Computed values

Crystal  Symmetry  Functional  Result
Mg5In4  I4/mmm  r2SCAN meta-GGA  colour CIELAB (L*) 95; colour CIELAB (a*) -1; colour CIELAB (b*) 0.00; colour CIELAB (C*) 1
HfNi11P  C2/m  r2SCAN meta-GGA  mean Bader charge (Hf) 1.87 e; mean Bader charge (Ni) -0.13 e; mean Bader charge (P) -0.44 e
LiMg2ReN4  Pmn21  r2SCAN shifted to the HSE06 gap  refractive index at long wavelengths 2.26; electronic permittivity 5.10; refractive index at 589 nm 2.36; birefringence at long wavelengths 0.017; birefringence at 589 nm 0.018; Abbe number 17
BaSrInWO6  C2/c  r2SCAN+U  nearest neighbours (W–O) 1.91 Å; nearest neighbours (In–O) 2.15 Å; nearest neighbours (Sr–O) 2.60 Å; nearest neighbours (Ba–O) 2.78 Å